Computed values

Calculations on Bi on the Al site in ordered Ga0.5Al0.5Sb (P-4m2) (an ordered alloy) with hybrid DFT (HSE06) yield a d<sub>NN</sub>(Bi–Sb) at q = +2 of 2.88 Å and an off-center displacement of Bi (charge state +2) of 0.02 Å.